DFT results

fluorinated wurtzite ZnO(0001), with 5.6 bridging F per nm², surface O atom (bonded to 4 Zn; 1.7 Å below the surface's top heavy atom; one of 6 alike)
functional: PBEsol ΔSCF on r²SCAN+rVV10 geometries
remark: its lab check passed, but had no case like this; the slab has an unscreened polarization field; the slab's own field lowers the top's lines by roughly 0.2 eV against the substrate's
EB(O 1s) − EB(substrate O 1s): 0.01 eV

non-crystalline In–Ga–Zn oxide with [In]:[Ga]:[Zn] = 1:3:6, O atom (of a hydroxyl; neighbours Zn at 2.02 Å (which has 4 O), In at 2.20 Å (6 O), In at 2.26 Å (6 O); H at 1.002 Å; 1.0 Å from the defect) at interstitial H (charge -1; as a hydroxyl; nearest metals Zn at 2.4 Å, Zn at 2.7 Å, In at 2.7 Å, In at 2.7 Å and In at 2.8 Å)
functional: HSE06 ΔSCF on r²SCAN geometries
remark: a learned potential made the glass; metals trap two of the electrons, and in HSE06 such forms are almost never as stable as charge +1; includes a lasting rearrangement of the glass; without the cell's charged background, about 0.2 eV higher per unit of positive charge
oxygen 1s core-level binding energy minus its mean value in the film without defects: 0.62 eV

low-density amorphous InGaZnO₄ (5.53 g/cm³), O atom (of a hydroxyl; neighbours In at 2.12 Å (which has 6 O), In at 2.23 Å (5 O), In at 2.58 Å (5 O); H at 0.978 Å; 0.98 Å from the defect) at interstitial H (charge -1; as a hydroxyl; nearest metals Ga at 2.4 Å, In at 2.6 Å, In at 2.7 Å, Ga at 2.7 Å and Ga at 2.9 Å)
functional: r²SCAN ΔSCF
remark: a learned potential made the glass; metals trap two of the electrons, and in HSE06 such forms are almost never as stable as charge +1; without the cell's charged background, about 0.2 eV higher per unit of positive charge
oxygen 1s core-level binding energy minus its mean value in the film without defects: 0.63 eV

alpha-quartz SiO2 (P3221), Al on Si's site next to interstitial H, charge 0, atom: O with 1 Si at 1.59 Å and 1 Al at 1.69 Å, 1.7 Å from the defect
functional: HSE06 ΔSCF on r²SCAN geometries
remark: such values missed their lab check
O 1s core-electron binding energy shift (ΔCEBE) relative to the pristine lattice: -1.16 eV

H-terminated Si(100)-(2×1) (one H per dimer atom), O atom (in O2S; bonded to S, and to Si of the surface) of reacted SO2 (inserted into a surface Si-Si bond), coverage 0.85 × 10¹⁴ cm⁻²
functional: HSE06 ΔSCF on r²SCAN+rVV10 geometries
remark: not checked against measurements; other products may be lower
O 1s core-level shift with respect to S-bound O in gaseous SO₂: -3.62 eV

bare cubic TaN(100), distorted, O atom (bonded to Ta of the surface; one of 2 alike) of reacted O2 (split into 2 × O (on Ta)), coverage 0.65 per nm²
functional: PBEsol ΔSCF on r²SCAN+rVV10 geometries
remark: not checked against measurements; the thin slab distorts; the surface is metastable, as it has a lower form; the slab is probably too thin, so it may be 0.4 eV off; other products may be lower
O 1s BE shift from O with 2 bonded H neighbors in H₂O vapor (WF of the adsorbate-free surface added): -6.30 eV

amorphous In-Ga-Zn oxide (In:Ga:Zn = 2:1:2), O atom (of a hydroxyl; neighbours In at 2.12 Å (which has 6 O), Zn at 2.15 Å (5 O), In at 2.34 Å (6 O); H at 1.005 Å; 1.0 Å from the defect) at interstitial H (charge +1; as a hydroxyl; nearest metals In at 2.5 Å, In at 2.7 Å, In at 2.8 Å, Zn at 2.8 Å and In at 2.9 Å)
functional: HSE06 ΔSCF on r²SCAN geometries
remark: a learned potential made the glass; includes a lasting rearrangement of the glass; without the cell's charged background, about 0.2 eV higher per unit of positive charge
oxygen 1s core-level binding energy minus its mean value in the film without defects: 0.98 eV

bare amorphous Al2O3, O atom (in OH; bonded to H, and to Al of the surface; accepting an H bond from O) of reacted H2O (split into OH (on Al) and H (on O)), coverage 0.90 per nm²
functional: r²SCAN ΔSCF on r²SCAN+rVV10 geometries
remark: not checked against measurements; one small patch, and a learned potential made the glass; other products may be lower
O 1s core-level shift with respect to O bound to 2 H atoms in gaseous H₂O: -2.01 eV
O 1s BE shift, initial-state part (reference: O bonded to 2 H in gas-phase H₂O): 0.07 eV
O 1s final-state shift (screening part only) vs. O bonded to 2 H in H₂O(g): -2.08 eV

In₂O₃ in the amorphous phase, O atom (neighbours In at 2.11 Å (which has 5 O), In at 2.11 Å (5 O), In at 2.15 Å (5 O), In at 2.30 Å (5 O)), pristine structure from quench run 3
functional: HSE06 ΔSCF on r²SCAN geometries
remark: not checked against measurements; a learned potential made the glass
oxygen 1s core-level binding energy minus its mean value in the film without defects: 0.75 eV

TiN(001)–amorphous HfO₂–TiN(001) junction with O added at an areal density of 5.2 nm⁻², O atom (bonded to 3 Hf at 2.13 to 2.18 Å and 1 La at 3.04 Å; bonded to the added La; 4.8 Å into the amorphous HfO2 from the electrode's outer plane) at La on Hf's site (2.9 Å into the amorphous HfO2 from the electrode's outer plane) in a stack
functional: r²SCAN ΔSCF
remark: atoms' shifts narrowly missed their lab check; one small model of the interface; the stack has a lower, rebuilt form; includes a wider rearrangement of the stack; atoms move off their sites; the shift's zero is unsure by a few tenths of an eV
shift in the oxygen 1s core-electron binding energy from its mean between 3 and 5.5 Å from the metal in defect-free amorphous HfO₂: 0.20 eV

amorphous In-Ga-Zn oxide (In:Ga:Zn = 1:4:1), O atom (neighbours Ga at 1.80 Å (which has 4 O), Ga at 1.92 Å (6 O), Ga at 1.93 Å (5 O)), defect-free, quenched sample 2
functional: LAK ΔSCF on r²SCAN geometries
remark: not checked against measurements; a learned potential made the glass
oxygen 1s core-level binding energy minus its mean value in the film without defects: -0.43 eV

uncovered (111) face of rhodium, O atom (bonded to 3 Rh of the surface) of reacted N2O (split into N2 (on Rh) and O (on Rh)), coverage 1.01 × 10¹⁴ cm⁻²
functional: r²SCAN ΔSCF on r²SCAN+rVV10 geometries
remark: not checked against measurements; other products may be lower
BE(O 1s) + Φ(adsorbate-free surface) − BE(O 1s, O bonded to N in N₂O gas): -6.89 eV
O 1s BE shift, initial-state part (adsorbate-free surface WF added, reference: O bonded to N in gas-phase N₂O): -0.98 eV
core-hole screening part of the O 1s CLS relative to O bonded to N in an isolated N₂O molecule, with the pre-adsorption surface work function added to the binding energy: -5.91 eV

Mo(110)-(2×1)-O (θ = 1/2, 3-fold hollow sites), O atom (bonded to C, and to Mo of the surface) of intact adsorbed CO2, coverage 0.89 × 10¹⁴ cm⁻²
functional: PBEsol ΔSCF on r²SCAN+rVV10 geometries
remark: not checked against measurements
BE(O 1s) + Φ(adsorbate-free surface) − BE(O 1s, O bonded to C in CO₂ gas): -5.58 eV

SiO2 on Si(001) (model 2), O atom (bonded to 2 Si at 1.62 to 1.64 Å with an angle of 139°; 3.2 Å from the defect's centre; 1.6 Å into the amorphous SiO2 from the interface) at a Si dangling bond (backed by three Si, a centre of the Pb family) (charge -1; 1.2 Å into the Si from the interface) in a stack
functional: PBEsol ΔSCF on HSE06 geometries
remark: atoms' shifts narrowly missed their lab check; one small model of the interface
O 1s core-level shift relative to the same atom in the defect-free structure: -0.67 eV
O 1s core-level shift in the initial-state approximation, with respect to the same atom in the absence of the defect: -0.61 eV
final-state term of ΔEB(O 1s) relative to the same atom in the defect-free model: -0.06 eV

a-In-Ga-O (cation ratio In:Ga = 3:1), O atom (neighbours Ga at 1.86 Å (which has 3 O), In at 2.13 Å (5 O), In at 2.21 Å (5 O); 1.88 Å from the defect) at an O vacancy holding one H (charge -1; as H on metal; the missing O was bonded to 3 In and 1 Ga; nearest metals Ga at 1.3 Å, In at 1.7 Å, In at 2.6 Å, In at 2.6 Å and In at 3.7 Å)
functional: HSE06 ΔSCF on r²SCAN geometries
remark: not checked against measurements; a learned potential made the glass; metals trap two of the electrons, and in HSE06 such forms are almost never as stable as charge +1; without the cell's charged background, about 0.2 eV higher per unit of positive charge
oxygen 1s core-level binding energy minus its mean value in the film without defects: -0.62 eV

amorphous Ga-Zn oxide (Ga:Zn = 1:5), O atom (of those within 4 Å) whose 1s level changes most at an O vacancy holding one H (charge -1; with two electrons trapped on metals)
functional: HSE06 ΔSCF on r²SCAN geometries
remark: not checked against measurements; a learned potential made the glass; without the cell's charged background, about 0.2 eV higher per unit of positive charge; some sites may ionize in a larger cell; most sites are probably less stable than at charge +1
mean O 1s binding energy of 6 sites minus that of all O atoms in the defect-free film: -0.54 eV
ΔBE(O 1s) relative to the O mean in the defect-free film (min of 6 sites): -1.22 eV
O 1s core-level binding energy shift relative to the O average in the defect-free film (maximum over 6 sites): 0.00 eV

a-HfO₂/a-InGa₃Zn₂O₈ stack, O atom (bonded to 1 N at 1.49 Å, 1 Ga at 1.91 Å and 1 Zn at 2.19 Å; bonded to the added N; 6.0 Å into the amorphous InGa3Zn2O8 from the interface) at an O vacancy with added N (charge +1; 6.7 Å into the amorphous InGa3Zn2O8 from the interface) in a stack
functional: HSE06 ΔSCF
remark: atoms' shifts narrowly missed their lab check; one small model of the interface; includes a wider rearrangement of the stack
ΔEB(O 1s) referenced to the average line position inside the a-InGa₃Zn₂O₈ layer without the defect: 2.08 eV

non-crystalline In–Ga–Zn oxide with [In]:[Ga]:[Zn] = 1:3:2, O atom (neighbours Ga at 1.81 Å (which has 4 O), In at 2.11 Å (5 O), In at 2.34 Å (5 O); 2.06 Å from the defect) at an O vacancy (charge +2; the missing O was bonded to 1 In, 1 Ga and 1 Zn; nearest metals Zn at 1.7 Å, Ga at 2.0 Å, In at 2.3 Å, Ga at 2.6 Å and Ga at 2.8 Å)
functional: HSE06 ΔSCF on r²SCAN geometries
remark: not checked against measurements; a learned potential made the glass; without the cell's charged background, about 0.2 eV higher per unit of positive charge
oxygen 1s core-level binding energy minus its mean value in the film without defects: 0.44 eV

uncovered (111) face of aluminum, O atom (bonded to Mo, and to Al of the surface; one of 2 alike) of intact adsorbed MoO2Cl2, coverage 0.91 × 10¹⁴ cm⁻²
functional: PBEsol ΔSCF on r²SCAN+rVV10 geometries
remark: not checked against measurements; partly dissociated, with a bond stretched by over 18%; at best metastable, as a reacted form is lower
BE(O 1s) + Φ(adsorbate-free surface) − BE(O 1s, O bonded to Mo in MoO₂Cl₂ gas): -4.63 eV

non-crystalline In–Ga–Zn oxide with [In]:[Ga]:[Zn] = 5:1:6, O atom (neighbours Zn at 2.00 Å (which has 5 O), In at 2.16 Å (6 O), In at 2.20 Å (6 O), In at 2.21 Å (6 O); 3.61 Å from the defect) at an O vacancy holding one H (charge -1; as H on metal; the missing O was bonded to 4 In; nearest metals In at 1.7 Å, In at 2.2 Å, In at 2.3 Å, In at 2.6 Å and In at 3.7 Å)
functional: r²SCAN ΔSCF
remark: not checked against measurements; a learned potential made the glass; it may ionize in a larger cell; metals trap two of the electrons, and in HSE06 such forms are almost never as stable as charge +1; without the cell's charged background, about 0.2 eV higher per unit of positive charge
oxygen 1s core-level binding energy minus its mean value in the film without defects: -0.54 eV

monoclinic HfO₂ (1̄11) surface after fluorination (18.3 × 10¹⁴ F atoms/cm²), O atom (bonded to C, and to Hf of the surface) of intact adsorbed Mo(CO)6, coverage 0.76 × 10¹⁴ cm⁻²
functional: r²SCAN ΔSCF on r²SCAN+rVV10 geometries
remark: not checked against measurements; the surface is metastable, as it has a lower form; a bond of the surface opens
core-level O 1s binding-energy shift (relative to O bonded to C in gaseous hexacarbonylmolybdenum): -0.04 eV
initial-state part of the O 1s shift (relative to O bonded to C in gaseous hexacarbonylmolybdenum): 1.05 eV
final-state (screening) part of the O 1s shift (relative to O bonded to C in gaseous hexacarbonylmolybdenum): -1.09 eV

Ga₂O₃ in the amorphous phase, O atom (neighbours Ga at 1.90 Å (which has 4 O), Ga at 1.93 Å (5 O), Ga at 1.93 Å (4 O)), pristine structure from quench run 2
functional: r²SCAN ΔSCF
remark: not checked against measurements; a learned potential made the glass
oxygen 1s core-level binding energy minus its mean value in the film without defects: 0.37 eV

Al₂O₃ on InP(001) (In-term.), O atom (bonded to 4 Al at 1.87 to 1.93 Å; 4.4 Å into the amorphous Al2O3 from the interface) in a stack
functional: HSE06 ΔSCF
remark: atoms' shifts narrowly missed their lab check; one small model of the interface
O 1s core-level shift with respect to the mean binding energy in the a-Al₂O₃ interior: 0.36 eV

non-crystalline In–Ga–Zn oxide with [In]:[Ga]:[Zn] = 5:1:3, O atom (neighbours Ga at 1.83 Å (which has 5 O), In at 2.10 Å (5 O), In at 2.16 Å (4 O); 3.34 Å from the defect) at an O vacancy (charge 0; the missing O was bonded to 3 In and 1 Zn; nearest metals In at 1.7 Å, In at 1.8 Å, In at 2.7 Å, Zn at 2.7 Å and In at 3.6 Å)
functional: HSE06 ΔSCF on r²SCAN geometries
remark: not checked against measurements; a learned potential made the glass
oxygen 1s core-level binding energy minus its mean value in the film without defects: -0.29 eV